- B2 LiHg, r2SCAN-optimized geometry: r²SCAN + SOC + Boltzmann transport with a constant mean free path (remark: the same calculation in r2SCAN missed its lab check) ordinary R<sub>H</sub> at 295 K (low-field limit, negative if electron-like) -0.456 ×10⁻¹⁰ m³/C
- La3Ni4Si4 (Immm), r2SCAN structure, axes a < b < c: LAK + Boltzmann transport with a constant mean free path (remark: the same calculation in r2SCAN missed its lab check; a component's sign depends on the scattering that is assumed) initial slope dρ_H/dB of the ordinary Hall resistivity for B ∥ a at 295 K (negative if electron-like) 1.50 ×10⁻¹⁰ m³/C, ordinary R<sub>H</sub> at 295 K (H ∥ b, low-field limit, negative if electron-like) 3.85 ×10⁻¹⁰ m³/C, 295 K low-field ordinary Hall coefficient (B along c, electrons negative, holes positive) 0.427 ×10⁻¹⁰ m³/C, direction-averaged ordinary low-field Hall coefficient R<sub>H</sub> at 295 K (negative for electrons) 1.93 ×10⁻¹⁰ m³/C